* AlSiCN (space group R3m), temperature: 300, grain: 20, mass of: C, mass: 14.0: Boltzmann equation in r2SCAN, with C's mass set to 14 direction-averaged κ$_L$ (20 nm grains, 300 K, r²SCAN phonon BTE, one element's mass changed) 32.79 W/(m K)